gamma-GaSe in R3m, nanosheet, 1-layer
functional: LDA
remark: doubtful: it includes the strain energy of another functional's geometry
formation energy: -0.5 eV per atom

Co2PAs in Pmn21
functional: SevenNet-l3i5 (machine-learned potential)
formation energy: -0.5 eV per atom